With LDA, we obtain for hexagonal Zr2BS in P63/mmc an average DOS within approximately ±0.2 eV of the Fermi level of 0.455 states/eV per atom. With MS1, we obtain for Na2SrI4 in C2/m an E_form of -1.63 eV per atom. With r2SCAN+D3(BJ), we obtain for monoclinic HfRuI2Br4 in C2/m a maximum phonon frequency at Γ (simulation cell) of 243.2 cm^-1. With SCAN, we obtain for hexagonal gallium(III) phosphide (remark: doubtful: it includes the strain energy of another functional's geometry) a relative energy vs. the sphalerite-type polymorph of 10.16 meV/atom.